| formula | symmetry | case | functional | remark | result |
|---|---|---|---|---|---|
| GaPt$_{2}$Ag | I4/mmm, No. 139 | - | mBEEF | - | energy of formation -0.3 eV per atom |
| Bi$_{2}$Sc$_{4}$AsTe | Cmmm, No. 65 | - | PET-OMat-S (machine-learned potential) | without LO-TO splitting | top optical phonon 239 cm⁻¹ |
| CrYF$_{6}$ | R$\bar{3}$, No. 148 | - | r²SCAN | doubtful: two programs disagree under PBEsol | lattice constant a 5.760 Å; lattice constant c 14.11 Å |
| Al$_{5}$C$_{3}$N | P6$_{3}$mc, No. 186 | +3% biaxial strain parallel to (10$\bar{1}$0), zero out-of-plane strain | PET-MAD-S 1.6 (machine-learned potential) | - | energy relative to the unstrained cell 23.67 meV/atom; mean in-plane stress, positive in tension 10.54 GPa |
| GaSr$_{2}$O$_{4}$ | I4/mmm, No. 139 | - | SevenNet-0 (machine-learned potential) | without LO-TO splitting | top optical phonon 541 cm⁻¹ |
| Zn$_{2}$Ag$_{4}$Ca | I4/mmm, No. 139 | - | GGA-PBEsol | - | bulk modulus 86 GPa |
| RuO$_{4}$ | I$\bar{4}$2m, No. 121 | pressure: 6 GPa | r2SCAN+rVV10 | - | volume 12 Å³ per atom |
| SrBaGe$_{4}$Sb$_{4}$ | P2/m, No. 10 | - | vdW-DF3-opt1 | - | energy of formation -0.3 eV per atom |
| InPtY$_{2}$ | P4/mmm, No. 123 | - | PET-OMAD-S (machine-learned potential) | without LO-TO splitting | top optical phonon 170 cm⁻¹ |
| Al$_{2}$AgCuCo$_{4}$ | Cmmm, No. 65 | biaxially strained by +3% in the (001) plane | mBEEF | - | net moment 0.8 μB per atom |
| Pd$_{5}$Mg | P$\bar{6}$2m, No. 189 | keeping the RuPd$_{5}$ lattice | HSE | - | density of states within about 0.2 eV of the Fermi level 0.704 states/eV per atom |
| InSeS$_{2}$ | P1, No. 1 | - | r2SCAN+D3(BJ) | - | energy of formation -0.4 eV per atom |
| PtCs$_{2}$Cl$_{2}$Br$_{2}$ | Pmm2, No. 25 | - | HSE | doubtful | hole mass (harmonic mean over directions) 4.304 m_e |
| Zn2GeSiSbP3 | P1 | - | rev-vdW-DF2 | - | calculated band gap 0.8 eV |
| NaK$_{3}$Cs$_{2}$H$_{4}$F$_{2}$ | C2, No. 5 | - | GGA-PBEsol | - | mean electronic relative permittivity 2.709; long-wavelength refractive index (mean over directions) 1.646 |
| MgPbTi2O6 | Pmm2 | - | DFT-LDA | - | calculated smallest direct gap 2.829 eV |
| ordered BeSe$_{0.5}$Te$_{0.5}$ | I$\bar{4}$2d, No. 122 | +2.25% biaxial strain parallel to (100), zero out-of-plane strain | r²SCAN | - | energy relative to the unstrained cell 9.581 meV/atom; mean in-plane stress, positive in tension 3.285 GPa |
| TiSn2 | I4/mcm | - | r²SCAN | without LO-TO splitting | top optical phonon 284 cm⁻¹ |
| Pb$_{2}$AlNaO$_{6}$ | R3, No. 146 | - | GGA-PBEsol | - | calculated smallest direct gap 0.779 eV |
| AgIr7 | P4/mmm | -1.5% biaxial strain in the (110) plane | PET-OMat-S (machine-learned potential) | - | volume 15 Å³ per atom |
| Pb4SiGe5 | Cm | - | r2SCAN+SOC | - | volume 29 Å³ per atom |
| PtRhCu2 | Cmmm | on the lattice of PtAgCu2 | LDA+SOC | - | calculated band gap 0.0 eV |
| BaPdGe2 | R-3m | - | GGA-PBEsol | - | elastic Debye temperature 223.7 K |
| Sn$_{2}$HgPb$_{2}$S$_{5}$ | R$\bar{3}$m, No. 166 | - | HSE | - | mean electron mass 0.19 electron masses |